Computed values

| formula | symmetry | system | functional | remark | result |
|---|---|---|---|---|---|
| Bi4SbO4I | C2/m, No. 12 | - | DFT (PBEsol) | - | density 9.374 g/cm³; mean distance to the nearest neighbour 2.497 Å; lattice constant a 13.35 Å; lattice constant b 3.937 Å; lattice constant c 8.101 Å; β of the conventional cell 107.0 ° |
| MoReTe4 | P-6m2, No. 187 | - | optB88-vdW | - | density of states within about 0.2 eV of the Fermi level 0.648 states/eV per atom |
| Mg2Sn3O5 | R3m, No. 160 | - | DFT (PBE) | - | density of states within about 0.2 eV of the Fermi level 0.197 states/eV per atom |
| SnMoO5 | Amm2, No. 38 | - | DFT (PBEsol) | - | lattice constant a 3.790 Å; lattice constant b 3.783 Å; lattice constant c 13.59 Å; density 5.022 g/cm³; mean distance to the nearest neighbour 1.889 Å |
| Nb2CN | R-3m, No. 166 | - | r2SCAN meta-GGA | - | density of states within about 0.4 eV of the Fermi level 0.294 states/eV per atom |
| HfSn2Se6 | - | 2D slab, biaxial strain ε∥ = +0.75% | DFT (PBEsol) | - | mean distance to the nearest neighbour 2.689 Å; height between the outermost atoms 3.164 Å; shortest distance from Hf to its first shell of neighbours 2.673 Å; longest distance from Hf to its first shell of neighbours 2.704 Å |
| AgF2 | - | 2D slab | HSE06 hybrid DFT | doubtful: this k-mesh is coarse for a metal | work function 7.54 eV |
| AlNbO4 | P-1, No. 2 | - | r2SCAN meta-GGA | - | density 4.212 g/cm³; mean distance to the nearest neighbour 1.795 Å; lattice constant a 5.128 Å; lattice constant b 7.496 Å; lattice constant c 7.904 Å; mean distance from the Al site to its 3 nearest neighbours 1.772 Å |
| Hf2Ti2VN5 | C2/m, No. 12 | +1% (001) biaxial strain | DFT (PBEsol) | - | volume 10.2 Å³ per atom |
| Ga2SeS | R3m | +1.12% shear strain between [1-100] and [0001] | PBE+D3(BJ) | - | hole mass (harmonic mean over directions) 0.309 m_e; energy relative to the unstrained cell 0.096 meV/atom; shear stress 0.127 GPa |
| VHfTaC3 | P-3m1, No. 164 | - | PET-OMat-S (machine-learned potential) | - | elastic constant C44 207.6 GPa |
| Ti2TaNbN4 | P2/m, No. 10 | sheared by +2.4% between the [001] and [010] axes | DFT (PBE) | - | mean distance to the nearest neighbour 2.136 Å; shortest distance from Ti to its first shell of neighbours 2.111 Å; longest distance from Ti to its first shell of neighbours 2.162 Å |